Simulation summary

Within r2SCAN, BeRh₂Ti(211) surface (Fm-3m) is found to have a vacuum work function of 4.14 eV.
Within r2SCAN+rVV10, Hf₂PdTc(331) surface (Fm-3m) is found to have a vacuum work function of 4.10 eV.
NiAs-type manganese antimonide(11-23) surface (P6₃/mmc) was studied in r2SCAN, where its vacuum work function equals 4.40 eV.
The (100) surface of ScCu3 (Pm-3m) was studied in r2SCAN, where its vacuum work function equals 2.82 eV.
The (201) surface of Pr3Si2 (P4/mbm) was studied in r2SCAN, where its vacuum work function equals 3.18 eV.
PdSn₆Sr₂(203) surface (Cmce) was studied in r2SCAN, where its vacuum work function equals 3.63 eV.
Hf₂N₄Zr₃(30-1) surface (C2/m) was studied in r2SCAN, where its vacuum work function equals 2.81 eV.
Within r2SCAN, SSbSc₃(24-1) surface (C2/c) is found to have a vacuum work function of 3.52 eV.
Within r2SCAN+rVV10, HgNSc₃(110) surface (Pm-3m) is found to have a vacuum work function of 2.74 eV.
Hf₂NZr₆(0001) surface (P-3m1) was studied in r2SCAN, where its vacuum work function equals 4.34 eV.
Within r2SCAN, GaHf(110) surface (Pbcm) is found to have a vacuum work function of 4.54 eV.
Within r2SCAN, the (110) facet of kravtsovite (Ag₂PdS) is found to have a vacuum work function of 4.17 eV.
Hf₃NPt(011) surface (Cmcm) was studied in r2SCAN, where its vacuum work function equals 3.73 eV.
The (20-25) surface of Zr2Ti3Os (R-3m) was studied in r2SCAN, where its vacuum work function equals 3.50 eV.
BiSc₂Te(210) surface (Pbcm) was studied in PBEsol, where its vacuum work function equals 4.17 eV.
The (0001) surface of CoRh3Al10 (P63/mmc) (no spin) was studied in r2SCAN, where its vacuum work function equals 3.76 eV.
Within r2SCAN, OReSc₃(100) surface (C2/m) is found to have a vacuum work function of 3.46 eV.
Within r2SCAN, the (10-1) surface of Ta5Nb5Mo2 (C2/m) is found to have a vacuum work function of 3.86 eV.
Within RPBE, CeCo₃Cu₂(20-21) surface (P6/mmm) is found to have a vacuum work function of 3.74 eV.
B2 iron rhodium(211) surface (Pm-3m) was studied in r2SCAN, where its vacuum work function equals 4.30 eV.
C15 HfW₂(211) surface was studied in r2SCAN, where its vacuum work function equals 4.03 eV.
In₄La(105) surface (Imma) was studied in r2SCAN, where its vacuum work function equals 3.72 eV.
Within r2SCAN, the (010) surface of Sr2NiGe3 (Fmmm) (no spin) is found to have a vacuum work function of 2.01 eV.
Al₃Gd₂(0001) surface (R-3m) was studied in r2SCAN, where its vacuum work function equals 3.03 eV.